Formula	System	Functional	Average Born effective charge of Ga perpendicular to the c axis [e]	Mean transverse (Born) effective charge Z*_T of Ga for displacement and polarization along c [e]	Average Born effective charge of Si perpendicular to the c axis [e]	Mean transverse (Born) effective charge Z*_T of Si for displacement and polarization along c [e]	Average Born effective charge of Li perpendicular to the c axis [e]	Mean transverse (Born) effective charge Z*_T of Li for displacement and polarization along c [e]
GaN (wurtzite), Li content 4.17% and Si content 8.33% of cation sites	stress-free, Ga42Si4Li2N48 SQS supercell, one configuration	r²SCAN+rVV10	2.64	2.77	3.15	3.28	0.93	1.00